DFT results

formula, symmetry, case, functional, remark, result
gallium mononitride (GaN), -, "Cd at the Ga position complexed with Al at the Ga position (CdGa–AlGa), 0 charge state, S = 1/2, symmetry close to Cs", r2SCAN on HSE06 geometries, -, net unpaired spin on all aluminum atoms combined 0.00 electrons; net unpaired spin on all cadmium atoms combined 0.04 electrons; net unpaired spin on all gallium atoms combined -0.03 electrons; net unpaired spin on all nitrogen atoms combined 0.99 electrons
platinum dialuminide (PtAl₂), "Fm3̄m, no. 225", "vacancy-mediated migration of Cr, Al-site species + V_Al pair, chemical-potential range cut off by elemental precipitation or spontaneous vacancies, stability against other compounds not imposed", optB86b-vdW on r2SCAN geometries, the same calculation in r2SCAN missed its lab check; diffusion in real samples may be far faster, "Ea for diffusion, equilibrium cv, Pt-rich 1.93 eV; Ea for diffusion, equilibrium cv, Al-rich 3.26 eV"
additional O atom in a-Ta₃₉Al₁₄N₄₇, -, "averaged over cells, excluding ZPE", RPBE on rescaled r2SCAN geometries, "not checked against measurements; a most stable site has a host atom moved to another place, and a lower one may have been missed; a lower path may have been missed; an unconverged hop may be higher; the glass itself settled at a site, which makes this unsure; for H in metallic glasses such barriers are mostly above the measured ones; a learned potential made the glass", activation energy of the diffusion coefficient 2.44 eV
"aqueous conversion of [Mn(C6H6O7)(H2O)3] (octahedral, sextet, ligand bound by 1 alcohol OH and 2 carboxyl O, protonated at carboxyl O and coordinated alcohol O) to [Mn(C6H6O7)(H2O)4] (octahedral, sextet, ligand bound by 1 alcohol OH and 1 carboxyl O, protonated at carboxyl O and coordinated alcohol O)", -, "balanced by liquid water; ligand, in any protonation state: citrate", r2SCAN-D4/SMD//B3LYP-D4 with no outer waters, not checked against measurements, standard Gibbs energy difference (products − reactants) at 25 °C 11.1 kJ/mol
reactant complex of the gas-phase ligand exchange Rh(MeCp)(chd) + Al(CH3)3 → Rh(CH3)(chd) + Al(MeCp)(CH3)2, -, "singlet; chd: 1,3-cyclohexadiene", ωB97X-D3(BJ), -, Rh–C separation for the bond that undergoes scission in the reaction 2.20 angstrom; MBO of the Rh–C bond that breaks in the reaction 1.91; Al–C separation for the bond that undergoes scission in the reaction 1.98 angstrom; MBO of the Al–C bond that breaks in the reaction 1.07; rhodium–carbon distance for the bond that the reaction forms 3.81 angstrom; Mayer bond order of the new Rh–C bond made by the reaction 0.00
additional F atom in a-Ir₄₅Ta₅₅, -, "averaged over cells, excluding ZPE", RPBE on rescaled r2SCAN geometries, "not checked against measurements; a site's energy may be too low, if the glass itself settled; a most stable site has a host atom moved to another place, and a lower one may have been missed; the search's rougher settings may have chosen the wrong site or path; an unconverged hop may be higher; for H in metallic glasses such barriers are mostly above the measured ones; a learned potential made the glass", activation energy of the diffusion coefficient 2.20 eV
Cu₃Pt, "Pm3̄m, no. 221", "(100) facet, L1_2 structure, 18.4 Å slab relaxed in a 1×1 surface cell, cleaved between planes 1.84 Å apart, Cu+Pt terminated on one side and Cu on the other, Cu-terminated side, topmost Cu atom", r²SCAN, -, outward relaxation relative to the bulk-terminated position -0.05 angstrom; displacement parallel to the surface from the ideal bulk site 0.00 angstrom; QTAIM atomic charge 0.11 e; shortest Cu-Pt interatomic distance 2.554 angstrom
adsorbed CO on clean ZrN(100), -, "not dissociated, surface concentration 0.73E14 cm-2", r2SCAN+rVV10, the program warned about an electronic state, net Bader charge of the adsorbate -0.80 e; adsorption-induced work function change 0.40 eV
a-In–Ga–Zn–O with cation ratio In:Ga:Zn = 2:3:1, -, "In atom (bonded to 6 O; 3.72 Å from the defect) at an O vacancy (charge 0; the missing O was bonded to 2 In and 2 Ga; nearest metals Ga at 1.7 Å, In at 1.9 Å, Ga at 2.6 Å, In at 2.7 Å and Ga at 3.6 Å)", r²SCAN, "such values missed their lab check, which had only other elements; a learned potential made the glass", ¹¹⁵In NMR quadrupolar coupling parameter C_Q -299 MHz; electric field gradient asymmetry parameter 0.64
bare (0001)-oriented β-Si₃N₄ surface, -, "N atom (bonded to 2 C and Zr, and to Si of the surface; one of 3 alike) of intact adsorbed ZrCp(NMe2)3, coverage 0.67 × 10¹⁴ cm⁻²", PBEsol ΔSCF on r2SCAN+rVV10 geometries, "its lab check passed, but had no case like this; the surface is metastable, as it has a lower form; partly dissociated, with a bond stretched by over 18%", "N 1s core ionization energy (relative to the vacuum level of the surface with no adsorbate, calibrated using one experimental peak) 404.77 eV; nitrogen 1s core-electron binding energy shift (ΔCEBE) from the same level in the substrate 1.95 eV"
amorphous GaZnO_x (Ga/Zn = 1/5), -, "O atom (neighbours Zn at 1.94 Å (which has 4 O), Zn at 1.95 Å (4 O), Zn at 1.97 Å (4 O), Zn at 2.09 Å (4 O); 2.63 Å from the defect) at interstitial H (charge -1; as H on metal; nearest metals Zn at 1.8 Å, Zn at 1.8 Å, Zn at 2.6 Å, Zn at 2.8 Å and Zn at 2.8 Å)", LAK ΔSCF on r2SCAN geometries, "not checked against measurements; a learned potential made the glass; usually not the lowest form at this charge; without the cell's charged background, about 0.2 eV higher per unit of positive charge", ΔEB(O 1s) with respect to the pristine-film O average -0.82 eV
interstitial C at the Σ5 (310)[001] symmetric tilt grain boundary in bcc Mo, -, "GB area per C atom 0.31 nm², pulled perpendicular to the GB at 0 K with Poisson contraction suppressed, GBs spaced 13 Å apart in a 52-site bicrystal of minimum transverse size 5.2 Å", r²SCAN, -, "½(σxx + σyy) at peak σzz, z along the loading normal, tension positive 18.3 GPa; tangential stress on the boundary plane at the peak normal stress 0.0 GPa"
zircon-type ZrSiO₄, -, "P at the Si position complexed with N at the O position (PSi–NO), charge 0, Cs symmetry, local vibrational mode: the 2nd highest of 2, in a phonon gap", r²SCAN, "its lab check passed, but had no case like this; may lie within the host's longitudinal optical band", ν_harm 698 cm^-1; harmonic frequency ω with nitrogen-15 substituted for the defect's nitrogen-14 atom 693 cm^-1
germanium (Ge), -, "interstitial F complexed with a Ga substitutional (Fᵢ–Ga_Ge), at the measured lattice, charge 0, C1 but nearly Cs symmetry, local vibrational mode: the 2nd highest of 2", GGA-PBEsol, -, harmonic wavenumber for a supercell of 64 lattice sites with single-k-point sampling 303 cm^-1
additional Cl atom in a-W₂N, -, "averaged over cells, excluding ZPE", PBEsol on rescaled r2SCAN geometries, "not checked against measurements; the glass itself settled at a site, which makes this unsure; a cell of the glass isn't fully settled; the settled glass's own saddles weren't calculated, which makes the barrier unsure; a most stable site has a host atom moved to another place, and a lower one may have been missed; an unconverged hop may be higher; the glass itself settled at a saddle, which makes this unsure; leaves out a cell with no converged saddle; for H in metallic glasses such barriers are mostly above the measured ones; a learned potential made the glass", activation energy of the diffusion coefficient 3.73 eV
bond scission in Rh(CH₂CHCH₂)₃* to give Rh(CH₂CHCH₂)₂* and CH₂CHCH₂* on Rh(111) with a pre-existing CO adlayer of density 7.6 nm⁻², -, supercell area of 1.57 nm², RPBE//rev-vdW-DF2, "an adsorbed state may be short-lived; the path may rise further; only an estimate, as no saddle converged; the reactant is unbound in this method, so this means little", transition-state energy relative to the adsorbed reactant 0.51 eV